C₇H₁₆N₂O (P2₁2₁2) by r²SCAN+rVV10 shifted to the HSE06 gap => na(589 nm) 1.57, n (E ∥ b, λ = 589 nm) 1.57, refractive index along the c axis at 589 nm 1.61
CoGaWO₆ (P4₂nm) by r²SCAN+U shifted to the HSE06 gap => ordinary index no at 589 nm (E ⊥ c) 2.46, refractive index along the c axis at 589 nm 2.61
La₃GaSe₆ (Cmc2₁) by r²SCAN+rVV10 shifted to the HSE06 gap => na(589 nm) 2.78, n (E ∥ b, λ = 589 nm) 2.73, refractive index along the c axis at 589 nm 2.81
NiSc2NpO8 (C2/m) by r²SCAN+U shifted to the HSE06 gap => 589 nm refractive index along an indicatrix axis inclined at 17° to a 2.37, n (E ∥ b, λ = 589 nm) 2.65, 589 nm refractive index for polarization 22° off the c-axis 2.65
Mg₃₀CoCrO₃₂ (P4/mmm) by r²SCAN+U shifted to the HSE06 gap => ordinary index no at 589 nm (E ⊥ c) 1.76, refractive index along the c axis at 589 nm 1.88
ordered CuIn₀.₅Al₀.₅Se₀.₅S₁.₅ (P1) by r²SCAN shifted to the HSE06 gap => RI at 589 nm (close to the ab-plane normal) 2.83, 589 nm refractive index along an indicatrix axis inclined at 14° to a 2.86, refractive index at 589 nm in a direction 17° from the b axis 2.88
V(NH₃)₃F₃ (P2₁/c) by r²SCAN+U+rVV10 shifted to the HSE06 gap => 589 nm refractive index for polarization 42° off the c-axis 1.52, n (E ∥ b, λ = 589 nm) 1.52, 589 nm refractive index along an indicatrix axis inclined at 41° to a 1.54
ordered LiTa₀.₅Nb₀.₅O₃ (P4mm) by r²SCAN shifted to the HSE06 gap => ordinary index no at 589 nm (E ⊥ c) 2.03, refractive index along the c axis at 589 nm 2.05
gamma-Fe₂WO₆ by r²SCAN+U shifted to the HSE06 gap => na(589 nm) 2.63, n (E ∥ b, λ = 589 nm) 2.51, refractive index along the c axis at 589 nm 2.58
Y6IrBr10 (P-1) by r²SCAN+rVV10 shifted to the HSE06 gap => 589 nm refractive index along an indicatrix axis inclined at 7° to a 2.20, refractive index at 589 nm nearly normal to the ac plane 2.53, 589 nm refractive index for polarization 12° off the c-axis 2.63
LiCdInO₃ (P2₁/m) by r²SCAN shifted to the HSE06 gap => 589 nm refractive index for polarization 22° off the c-axis 2.07, n (E ∥ b, λ = 589 nm) 2.08, 589 nm refractive index along an indicatrix axis inclined at 26° to a 2.10
Tl4ThSe4 (C2/m) by r²SCAN+rVV10 shifted to the HSE06 gap => n (E ∥ b, λ = 589 nm) 3.45, 589 nm refractive index for polarization 50° off the c-axis 3.48, 589 nm refractive index along an indicatrix axis inclined at 19° to a 3.75